Calculations on VFe4Ga (Cmmm) with DFT-r2SCAN yield a vanadium site moment of -1.50 μB and a gallium site moment of -0.05 μB.